Computed values

rev-vdW-DF2 gives RuCl4 adsorbed on Ru(0001) already carrying 5.9 Cl adatoms per square nanometre (1.02 nm² of surface per periodic cell) (remark: this method missed its lab check on clean surfaces; an adsorbed state may be short-lived) a binding energy to the surface (negative if bound) of -2.92 eV.